Calculated properties

- V2Pd3Pt3 in Pmmm, on the lattice of Nb2Pd3Pt3: DFT (PBEsol) average DOS within approximately ±0.2 eV of the Fermi level 0.923 states/eV per atom, spin polarisation near the Fermi level 31.95 %, maximum local spin moment 0.666 μB
- In3 Se4 in R-3m, -1.2% uniaxial strain along [1-100]: HSE06+D3(BJ) average DOS within approximately ±0.2 eV of the Fermi level 0.147 states/eV per atom, strain energy E_s 0.782 meV atom⁻¹, uniaxial normal stress (compression negative) -0.966 GPa
- In2 Pd5 Sc1 in I4/mmm: DFT (PBEsol) average DOS within approximately ±0.2 eV of the Fermi level 0.310 states/eV per atom
- Cl6 Re1 in P-31m, +2% biaxial strain in the (0001) plane: PBEsol+SOC average DOS within approximately ±0.2 eV of the Fermi level 0.688 states/eV per atom, maximum local spin moment 0.580 μB, maximum magnitude of the site-projected orbital moment 0.186 μB
- CdTe in P63/mmc, at 4 GPa: DFT (PBEsol) (remark: doubtful) average DOS within approximately ±0.2 eV of the Fermi level 0.297 states/eV per atom
- Ta5WRu4 in P4/mmm: MS1 average DOS within approximately ±0.2 eV of the Fermi level 0.988 states/eV per atom
- C40 TaSi2 in P6_422, +2% uniaxial strain along [11-20], other dimensions held: HSE06 hybrid DFT average DOS within approximately ±0.2 eV of the Fermi level 0.253 states/eV per atom
- Zr3AlO in Cmcm, +1% biaxial strain in the (001) plane: r2SCAN meta-GGA average DOS within approximately ±0.2 eV of the Fermi level 0.506 states/eV per atom, strain energy E_s 2.631 meV atom⁻¹, half-trace of the in-plane stress tensor (compression negative) 2.471 GPa
- Ag2 Mg1 Zn1 in P4/mmm, on the lattice of MgAg2Sn: HSE06 hybrid DFT average DOS within approximately ±0.2 eV of the Fermi level 0.251 states/eV per atom
- Ag2 Au2 Sn1 in C2/c: r²SCAN+SOC average DOS within approximately ±0.2 eV of the Fermi level 0.274 states/eV per atom
- Fe2C in I4/mcm, at 8 GPa: r2SCAN meta-GGA average DOS within approximately ±0.2 eV of the Fermi level 0.652 states/eV per atom, spin polarisation near the Fermi level -14.50 %, maximum local spin moment 2.317 μB
- Pt3 Te2 in R32, +1.5% biaxial strain in the (11-20) plane: HSE06 hybrid DFT average DOS within approximately ±0.2 eV of the Fermi level 0.254 states/eV per atom
- Al2 Co3 Ti1 in P4/mmm: PBEsol+SOC average DOS within approximately ±0.2 eV of the Fermi level 0.597 states/eV per atom, maximum local spin moment 0.367 μB, maximum magnitude of the site-projected orbital moment 0.018 μB
- UAl3 in Pm-3m, +2.25% uniaxial strain along [001], other dimensions held: r2SCAN meta-GGA (remark: not the ground state) average DOS within approximately ±0.2 eV of the Fermi level 0.648 states/eV per atom, spin polarisation near the Fermi level 37.38 %, maximum local spin moment 2.253 μB, strain energy E_s 4.996 meV atom⁻¹, uniaxial normal stress (compression negative) 3.630 GPa
- S1 Se3 Te2 Zr3 in P3m1, -1.2% biaxial strain in the (0001) plane: DFT-LDA average DOS within approximately ±0.2 eV of the Fermi level 0.260 states/eV per atom
- Fe1 Ge2 Mn4 N2 V1 in I422: DFT (PBEsol) (remark: doubtful) average DOS within approximately ±0.2 eV of the Fermi level 0.889 states/eV per atom, spin polarisation near the Fermi level -26.98 %, maximum local spin moment 1.188 μB